Computed values

Crystal, System, Theory, Remark, Zero-point vibrational energy correction to the activation barrier [eV]
Ge(111) terminated with one Cl per outermost Ge atom, "etch step (*Ge)GeCl3 + *Ge-Cl → *Ge-*Ge + GeCl4(g), where the two that stay were already bonded before the step (GeCl4 leaving, with a neighbour's Cl; once the site has reacted with 2 HCl), surface unit cell of 1.25 nm²", r²SCAN+rVV10, includes the strain of a crowded layer; its electronic state is in doubt, -0.04